DFT results

- CN₃Zr₄ (R3̄m), 6 GPa: DFT (r2SCAN) density of states within about 0.2 eV of the Fermi energy 0.289 states/eV per atom
- AgHf₅ (P4/mmm): DFT (r2SCAN) density of states within about 0.2 eV of the Fermi energy 0.971 states/eV per atom
- Ru₂YZn₃ (Cmmm), in the YZn₃Co₂ lattice: WC density of states within about 0.2 eV of the Fermi energy 0.491 states/eV per atom
- Au2Cu (I4/mmm): HISS density of states within about 0.2 eV of the Fermi energy 0.183 states/eV per atom, ⟨vF⟩ 14.77 10⁵ m/s